Computed values

compound; space group; theory; result
potassium vanadium bromide (K2VBr5); C2; r²SCAN+U+rVV10; mean atomic volume 35.5 Å³/atom
intermetallic ScMg6Ag; P-6m2; DFT-r2SCAN; electron population outside the atomic regions per formula unit 0.90
K2SrNpTe4; P2/m; r²SCAN+rVV10; CBM effective mass 5.50 mₑ
Rb4PaF10; C2/m; DFT-r2SCAN; hole effective mass along the b axis 6.9 mₑ